DFT results

wurtzite aluminium nitride, H at an interstitial site next to a Ge-for-Al substitution, charge +1, spin 1/2, about Cs symmetry, nucleus: Al with 4 N at 1.87 to 1.92 Å, 4.04 Å from the atom with the most spin, mean of 2 alike / DD-PBE0 on HSE06 geometries (remark: this charge is never the stable one) / quadrupole coupling constant C_Q(²⁷Al): 3.89 MHz / site spin magnetisation (Voronoi-cell integration): 0.008 electrons